formula, experiment, theory, remark, result
LaAl0.75Y0.25O3/NaNb0.75Sb0.25O3 heterojunction grown on SrTiO3(001), -, a dielectric-dependent hybrid+SOC, -, valence-band edge of LaAl0.75Y0.25O3 above that of NaNb0.75Sb0.25O3 0.00709 eV; calculated band gap of LaAl0.75Y0.25O3 6.40 eV; calculated band gap of NaNb0.75Sb0.25O3 3.75 eV
La0.5Bi0.5ScO3/La0.5Y0.5ScO3 on KNbO3(001), -, a dielectric-dependent hybrid+SOC, -, valence-band edge of La0.5Bi0.5ScO3 above that of La0.5Y0.5ScO3 0.845 eV; calculated band gap of La0.5Bi0.5ScO3 3.82 eV; calculated band gap of La0.5Y0.5ScO3 6.31 eV
Ge/CdS heterojunction grown on ZnSe0.75Te0.25(110), the interface of Ge with CdS: valence band offset = 1.73 eV (Ge's edge is the higher), HSE06+SOC, -, valence-band edge of Ge above that of CdS 1.91 eV; calculated band gap of Ge 0.352 eV; calculated band gap of CdS 2.08 eV
KTaO3/Ba0.5Pb0.5Sn0.25Ti0.75O3 on Ba0.5Pb0.5Sn0.25Ti0.75O3(001), -, a dielectric-dependent hybrid+SOC, -, valence-band edge of KTaO3 above that of Ba0.5Pb0.5Sn0.25Ti0.75O3 -0.568 eV; calculated band gap of KTaO3 3.75 eV; calculated band gap of Ba0.5Pb0.5Sn0.25Ti0.75O3 2.89 eV
BiAl0.75Lu0.25O3/KNb0.25Sb0.75O3 heterojunction grown on BiAl0.75Lu0.25O3(001), -, a dielectric-dependent hybrid+SOC, -, valence-band edge of BiAl0.75Lu0.25O3 above that of KNb0.25Sb0.75O3 1.16 eV; calculated band gap of BiAl0.75Lu0.25O3 3.15 eV; calculated band gap of KNb0.25Sb0.75O3 3.83 eV
In0.125Al0.8125Ga0.0625N/AlGaN (Al content 87.5%) heterojunction grown on AlN(10−10), -, HSE06+SOC, this method failed a lab check: barrier for holes, valence-band edge of In0.125Al0.8125Ga0.0625N above that of Al0.875Ga0.125N 0.198 eV
AlGaN (Al content 93.75%)/GaN heterojunction grown on Al0.6875Ga0.3125N(10−10), -, HSE06+SOC, this method failed a lab check: barrier for holes, valence-band edge of Al0.9375Ga0.0625N above that of GaN -0.867 eV
Al0.4375Ga0.5625As/MgS0.5625Se0.4375 on Ge(110), -, HSE06+SOC, -, valence-band edge of Al0.4375Ga0.5625As above that of MgS0.5625Se0.4375 2.01 eV; calculated band gap of Al0.4375Ga0.5625As 1.92 eV; calculated band gap of MgS0.5625Se0.4375 3.89 eV